DFT results

We ran LAK on Zr2TeSe (space group Pmc21) and found that its density of electronic states g(E) within roughly 0.4 eV on either side of the Fermi level is 0.378 states/eV per atom.

When Sr2Pt6BC (space group P4mm) (1 + 1 superlattice) is calculated with r2SCAN, the density of electronic states g(E) within roughly 0.4 eV on either side of the Fermi level is 0.262 states/eV per atom.

We ran TASK on PdPtSe4 (space group Pca21) (2 + 2 superlattice) and found that its density of electronic states g(E) within roughly 0.4 eV on either side of the Fermi level is 0.573 states/eV per atom.

When InGa2P2Sb (space group Imm2) is calculated with PBEsol, the density of electronic states g(E) within roughly 0.4 eV on either side of the Fermi level is 0.050 states/eV per atom.

We ran PBEsol on Mg2SiAl2 (space group P2/m) and found that its density of electronic states g(E) within roughly 0.4 eV on either side of the Fermi level is 0.392 states/eV per atom and its frequency of the highest optical mode at Γ in the computed cell is 355.7 cm^-1.

We ran SOGGA on Pd4Si (space group Cmmm) and found that its density of electronic states g(E) within roughly 0.4 eV on either side of the Fermi level is 0.477 states/eV per atom.

We ran r2SCAN on RhSnPb (space group Pba2) (2 + 2 superlattice) and found that its density of electronic states g(E) within roughly 0.4 eV on either side of the Fermi level is 0.414 states/eV per atom.

We ran PBEsol on MnFe2Si (space group P4/mmm) and found that its density of electronic states g(E) within roughly 0.4 eV on either side of the Fermi level is 0.929 states/eV per atom, its spin polarisation near the Fermi level is -22.79 %, its largest on-site spin moment is 2.132 Bohr magnetons, its spin-orbit-induced magnetic anisotropy energy (positive for an easy axis) is -0.092 meV per atom, its MCA energy density (+ easy axis, − easy plane) is -1.346 MJ/m³ and its orbital part of the moment on the most strongly magnetic element is 0.017 Bohr magnetons.

We ran r2SCAN+rVV10 on WB2 (space group R-3m) and found that its density of electronic states g(E) within roughly 0.4 eV on either side of the Fermi level is 0.266 states/eV per atom.

When In2BPBi2 (space group I-4m2) is calculated with r2SCAN+D4, the density of electronic states g(E) within roughly 0.4 eV on either side of the Fermi level is 0.212 states/eV per atom.

We ran WC on TaSi (space group Pnma) and found that its density of electronic states g(E) within roughly 0.4 eV on either side of the Fermi level is 0.536 states/eV per atom.

We ran PBEsol on Zr4Co3Ga (space group P4/mmm) and found that its density of electronic states g(E) within roughly 0.4 eV on either side of the Fermi level is 0.964 states/eV per atom, its spin polarisation near the Fermi level is -3.37 %, its largest on-site spin moment is 0.644 Bohr magnetons, its spin-orbit-induced magnetic anisotropy energy (positive for an easy axis) is 0.007 meV per atom, its MCA energy density (+ easy axis, − easy plane) is 0.073 MJ/m³ and its orbital part of the moment on the most strongly magnetic element is 0.028 Bohr magnetons.

When Nb2WAl (space group P4/mmm) is calculated with r2SCAN, the density of electronic states g(E) within roughly 0.4 eV on either side of the Fermi level is 0.655 states/eV per atom.

We ran r2SCAN+rVV10 on Ti2Ta2Ru2Co3Ni3 (space group R3m) (2 + 2 superlattice) and found that its density of electronic states g(E) within roughly 0.4 eV on either side of the Fermi level is 1.254 states/eV per atom.

When ZrNbC (space group P-3m1) (2 + 2 superlattice) is calculated with r2SCAN, the density of electronic states g(E) within roughly 0.4 eV on either side of the Fermi level is 0.678 states/eV per atom.

When FeCoPt2Ni2 (space group P-6m2) (2 + 2 superlattice) is calculated with PBEsol, the density of electronic states g(E) within roughly 0.4 eV on either side of the Fermi level is 1.037 states/eV per atom, the spin polarisation near the Fermi level is -56.35 %, the largest on-site spin moment is 2.815 Bohr magnetons, the spin-orbit-induced magnetic anisotropy energy (positive for an easy axis) is -1.826 meV per atom, the MCA energy density (+ easy axis, − easy plane) is -23.75 MJ/m³ and the orbital part of the moment on the most strongly magnetic element is 0.041 Bohr magnetons.

When PtPdNiGa (space group Pmmm) is calculated with OFR2, the density of electronic states g(E) within roughly 0.4 eV on either side of the Fermi level is 0.768 states/eV per atom, the spin polarisation near the Fermi level is -31.31 % and the largest on-site spin moment is 0.531 Bohr magnetons.

When Mo6AlPt (space group Pm-3) (1 + 1 superlattice) is calculated with LDA, the density of electronic states g(E) within roughly 0.4 eV on either side of the Fermi level is 0.750 states/eV per atom.

When Lu2NiIrAl4 (space group Amm2) (1 + 1 superlattice) is calculated with SG4, the density of electronic states g(E) within roughly 0.4 eV on either side of the Fermi level is 0.490 states/eV per atom.

When In4Sb (space group P-3m1) is calculated with vdW-DF3-opt2 (remark: doubtful: differences from other cells or methods may come from unequal k-meshes, smearings or other settings), the density of electronic states g(E) within roughly 0.4 eV on either side of the Fermi level is 0.464 states/eV per atom.

We ran WC on Ti4NiPt (space group P4/mmm) (1 + 1 superlattice) and found that its density of electronic states g(E) within roughly 0.4 eV on either side of the Fermi level is 0.838 states/eV per atom.

When MnCu4ZnInGa (space group P4/mmm) (1 + 1 superlattice) is calculated with PBEsol, the density of electronic states g(E) within roughly 0.4 eV on either side of the Fermi level is 0.368 states/eV per atom, the spin polarisation near the Fermi level is -18.19 % and the largest on-site spin moment is 3.316 Bohr magnetons.

When CuAuNiSn2 (space group P3m1) is calculated with PBEsol, the density of electronic states g(E) within roughly 0.4 eV on either side of the Fermi level is 0.356 states/eV per atom.

We ran OFR2 on CuPtAl3 (space group P2/m) (1 + 1 superlattice) and found that its density of electronic states g(E) within roughly 0.4 eV on either side of the Fermi level is 0.205 states/eV per atom.